DFT results

We ran r2SCAN on r2SCAN+rVV10 geometries on a surface Ta atom (bonded to 10 Ta, and to Si of the adsorbate; 0.1 Å above the adsorbate-free surface's top heavy atom) beside the adsorbed product of the step SiH3* → SiH2* + H* (earlier: SiH4 dissociates at its bond to H) on bare Ta(110) (coverage 0.81 per nm²) (remark: the product may have lower forms) and found that its ground-state q_Bader(Ta) is 0.15 e and its q_Bader(Ta) with the core hole (hole charge included) is -0.59 e.